When tritin tetroxide in P42/mbc, No. 135 is calculated with r2SCAN, the in-plane (ab) electron effective mass is 0.33 m0 and the electron m* (∥ c) is 0.40 m0.

When Ce2PH2I in P-3m1, No. 164 is calculated with r2SCAN, the in-plane (ab) electron effective mass is 0.98 m0 and the electron m* (∥ c) is 0.47 m0.

We ran r2SCAN on Ca2YNpN4 in P2/m, No. 10 and found that its electron m* at 9° relative to the a axis is 1.0 m0, its electron effective mass along the b axis is 1.4 m0 and its electron effective mass at 9° from c* is 2.7 m0.

When Pb3Fe2(PO4)4 in P21/c, No. 14 is calculated with r2SCAN+U, the electron m* (∥ c) is 29 m0.